Formula & System & Method & Remark & As 3d core-level binding energy shift from the defect-free crystal [eV] & Initial-state contribution to the As 3d core-level shift relative to the perfect crystal [eV] & Final-state contribution to the As 3d core-level shift relative to the perfect crystal [eV] \\
\hline
GaAs & Si$_{As}$-Si$_{Ga}$ associate, charge 0, atom: As with 1 Si at 2.40 Å and 3 Ga at 2.48 to 2.49 Å, 2.4 Å from the defect & r²SCAN ΔSCF & such values missed their lab check; one k-point can split like atoms by about 0.3 eV & 0.31 & 0.32 & -0.01 \\